| Crystal | System | Theory | Remark | Ir-C distance in the transition state (breaking bond) [Å] | Magnitude of the transition state's imaginary frequency (rigid slab) [cm-1] | Net Bader charge on the adsorbate in the transition state [e] | Zero-point correction to the forward barrier [eV] |
|---|---|---|---|---|---|---|---|
| reaction Ir(C2H4)2(acac)* → Ir(C2H4)(acac)* + C2H4* on Ir(100) | acac: acetylacetonate | rev-vdW-DF2 | it probably has a faster way to split | 2.31 | 149 | -0.29 | -0.04 |